[r²SCAN] SrHgCd [P-6m2]: formation energy = -0.47 eV/atom
[r²SCAN] Hf₃MnN₈Sc₃ [R3̄m]: formation energy = -1.78 eV/atom
[r²SCAN] Ca₃Pd₂Zn [Pnma]: formation energy = -0.57 eV/atom
[r2SCAN+rVV10] GaNa₂PaS₅ [Cmc2₁]: formation energy = -1.39 eV/atom
[r²SCAN] CoNi [Pmma]: formation energy = -0.02 eV/atom
[r²SCAN] CoGa₃Sr [P6₃/mmc]: formation energy = -0.34 eV/atom
[r²SCAN] Sr2Zn3Al2 [C2/m]: formation energy = -0.21 eV/atom
[r²SCAN] Au₂MnZn [P4/mmm]: formation energy = -0.29 eV/atom
[r2SCAN+rVV10] I₄InYb [P2/m]: formation energy = -1.15 eV/atom
[r2SCAN+rVV10] Ba3La3YSe8 [R-3m]: formation energy = -2.29 eV/atom
[r2SCAN+rVV10] AsHgP [P3m1]: formation energy = 0.07 eV/atom
[r2SCAN+rVV10] Ba2IrGa2 [R-3m]: formation energy = -0.46 eV/atom